Computed values

DFT (PBEsol) run on BaSr2Zn3O6 (C2) finished: static dielectric constant κ = 12.9